Calculations on the initial uptake of bis(ethylcyclopentadienyl)ruthenium after the inhibitor butanal (100 Pa; a full layer wherever it stays) on bare Co(0001) versus methylated amorphous SiO2 (a model of SiOCH), with 2.8 Si-CH3 and 1.4 OH per nm² (precursor at 10 Pa) with transition-state theory on rev-vdW-DF2//r2SCAN+rVV10 (no better than guessing on published processes) (remark: this method missed its lab check on sticking probabilities; first steps on ideal surfaces, not a film's selectivity; one patch of a glass that a learned potential made; the slab may have a lower form; this approach missed its lab check on selectivity; uptake on Co(0001) is rough; uptake on SiOCH may be too high) yield a log10 of the uptake rate ratio of Co(0001) to SiOCH at 250 °C of -23.7 and a log10 of the uptake rate ratio of Co(0001) to SiOCH at 350 °C of -20.6.